First-principles data

DFT (PBEsol) predicts that W$_2$MoS$_8$O [#65] (remark: doubtful: the cell and its end members may not have kept one structure) has a mixing energy relative to W$_2$MoO$_9$ and W$_2$MoS$_9$ in the Cmmm structure of 184.8 meV/atom. PET-MAD-S 1.6 (machine-learned potential) predicts that W2MoS3O6 [Cmmm] (remark: doubtful: the cell and its end members may not have kept one structure) has a mixing energy relative to W$_2$MoO$_9$ and W$_2$MoS$_9$ in the Cmmm structure of 224.2 meV/atom.